Y-Ir-Al compound Y3Ir3Al in Cmcm, (021)-oriented surface by r2SCAN -> work function φ 2.99 eV
niobium gallium silicide NbGaSi in Cmcm, (010)-oriented surface by r2SCAN -> work function φ 4.27 eV
Nb3B2 in P4/mbm, (210) surface by r2SCAN -> work function φ 4.38 eV [experimental value: Nb3B2 (P4/mbm): work function 3.3 eV (thermionic emission)]
promethium iridium silicide PmIrSi2 in Cmcm, (101)-oriented surface by r2SCAN -> work function φ 4.19 eV